First-principles data

a-SiO₂ (free OH areal density 1.4 nm⁻²), one impact of a neutral 50 eV Ar atom, impact at θ_i = 75°, aimed 1.09 Å off O lying 0.7 Å below the top and 0.87 Å off Si lying 1.7 Å below the top, slab held at 0 K, depths counted downward from the highest host atom, negative above it
functional: r2SCAN molecular dynamics
remark: the total energy wasn't well conserved; one trajectory, not a mean; a learned potential made the glass
potential energy change ΔV at 179.8 fs along the trajectory: 16.66 eV
potential energy change ΔV at 341.8 fs along the trajectory: 9.73 eV